Computed values

unsupported (110) nanosheet comprising 2 cationic layers of t-ZrO2 (P42/nmc), lattice allowed to relax in the film plane, symmetry kept fixed, areas evaluated as cut, nothing adsorbed, axes of the 3.6 × 3.6 × 5.2 Å cell / one-shot HSE06 on r2SCAN+rVV10 orbitals and geometries (remark: not checked against measurements) / energy of the crystal that it was cut from relative to the bulk monoclinic (P21/c) phase 96.6 meV per cation
unsupported (001) nanosheet comprising 4 cationic layers of t-HfO2 (P42/nmc), orientation given for a 3.6 × 3.6 × 5.2 Å bulk cell, top and bottom each with 2 × (O exchanged for 2 F) per 25 Å² / r2SCAN on r2SCAN+rVV10 geometries (remark: not checked against measurements) / energy of the crystal that it was cut from relative to the bulk monoclinic (P21/c) phase 147.5 meV per cation
a free-standing (112) film of 10 cation layers cut from tetragonal (P42/nmc) Hf0.5Zr0.5O2, indexed on a 3.6 × 3.6 × 5.2 Å cell, Hf and Zr in alternate planes, bare / r2SCAN+rVV10 (remark: not checked against measurements) / energy of the crystal that it was cut from relative to the bulk monoclinic (P21/c) phase 94.9 meV per cation